1. gas-phase dissociative ionization e⁻ + ZnMe(NEt2) → ZnMe + NEt2⁺ (rearranged) + 2 e⁻: PBE0-D3(BJ)//ωB97X-D3(BJ) (remark: not checked against measurements) thermochemical onset at 0 K 8.07 eV
2. process OCH2CF3(g) + e⁻ → CF3CH2(g) + O⁺(g) + 2e⁻, parent molecule: 2,2,2-trifluoroethoxyl radical: B2GP-PLYP-D3(BJ)//ωB97X-D3(BJ) (remark: not checked against measurements) thermochemical onset at 0 K 17.40 eV
3. gas-phase dissociative electron attachment e⁻ + AlMe(NHtBu) → AlMe + NHtBu⁻: r2SCAN-D4//ωB97X-D3(BJ) (remark: not checked against measurements) thermochemical onset at 0 K 2.22 eV
4. the gas-phase dissociative electron attachment e⁻ + Zr(MeCp) → Zr⁻ + MeCp: B2GP-PLYP-D3(BJ)//ωB97X-D3(BJ) (remark: not checked against measurements; a ground state's spin is unsure; an electronic state is unsure; an atom's spin-orbit lowering may be too small) thermochemical onset at 0 K 3.71 eV
5. reaction Ga(SiH3)(g) + e⁻ → Ga(g) + SiH3⁺(g) + 2e⁻: CCSD(T)//ωB97X-D3(BJ) (remark: not checked against measurements) thermochemical onset at 0 K 10.34 eV
6. gas-phase dissociative electron attachment e⁻ + MgCp(SMe) → Mg(SMe) + Cp⁻: PBE0-D3(BJ)//ωB97X-D3(BJ) (remark: not checked against measurements) thermochemical onset at 0 K 1.70 eV
7. dissociative electron attachment to gas-phase POBr yielding PO⁻ + Br: PBE0-D3(BJ)//ωB97X-D3(BJ) (remark: not checked against measurements) thermochemical onset at 0 K 1.92 eV
8. gas-phase dissociative electron attachment e⁻ + Si(O)HMe → Si(O)Me⁻ + H: r2SCAN-D4//ωB97X-D3(BJ) (remark: not checked against measurements) thermochemical onset at 0 K 1.72 eV
9. dissociative electron attachment to gas-phase NSi2H6 yielding SiH3NSiH2⁻ + H, parent molecule: disilylaminyl radical: r2SCAN-D4//ωB97X-D3(BJ) (remark: not checked against measurements) thermochemical onset at 0 K 0.65 eV
10. polar dissociation of an isolated HCOF molecule to HCO⁺ and F⁻ by electron impact: r2SCAN-D4//ωB97X-D3(BJ) (remark: not checked against measurements) thermochemical onset at 0 K 10.28 eV
11. the gas-phase dissociative ionization e⁻ + MoCl4I → MoCl4⁺ + I + 2 e⁻: PBE0-D3(BJ)//ωB97X-D3(BJ) (remark: not checked against measurements) thermochemical onset at 0 K 9.49 eV
12. gas-phase dissociative electron attachment e⁻ + GaMe2(PH3) → GaMe(PH3)⁻ + CH3: B2GP-PLYP-D3(BJ)//ωB97X-D3(BJ) (remark: not checked against measurements; a structure keeps a stray imaginary mode) thermochemical onset at 0 K 1.63 eV